Crystal, Symmetry, Case, Functional, Work function [eV]
(010)-oriented MgPPd3 surface, P2_1/m, thickness t = 7.8 Å, PBEsol, 4.54
(110)-oriented ordered Hf0.5Zr1.5Pd surface, P4mm, thickness t = 9.3 Å, HSE06, 3.69
(100)-oriented CHf3N2Nb surface, I4mm, thickness t = 9.0 Å, r²SCAN, 2.98
CaRu4Sn6, I-42m, "(001) surface, 4.9 Å film", r²SCAN, 4.53
(10-10)-oriented OZr3 surface, R-3c, thickness t = 6.5 Å, HSE06, 2.99
La2Ni2GeSi, P-6m2, "(11-20) surface, 8.1 Å film", HISS, 3.65
Ta5W4Zn, -, "(101)-oriented film, ~13 Å slab cut parallel to {510} of the cubic parent structure, with Hf occupying the outermost Ta sites", PBEsol, 3.89
(110)-oriented LaNiSc2 surface, P4/mmm, thickness t = 6.9 Å, r²SCAN, 3.04
AgHfZn, -, "(10-10)-oriented film, around 13 Å in thickness, indices relative to the ordered structure's axes, outermost Ag exchanged for Au", optB88-vdW, 4.48
TaTe2, R3m, "2D sheet, number of layers: 2", LDA, 5.26
(10-10)-oriented Ag3Mg4Pd2 surface, P-3m1, thickness t = 11.7 Å, r²SCAN, 3.90
(100)-oriented Ni7Pd3 surface, C2/m, thickness t = 19.1 Å, HSE06, 4.15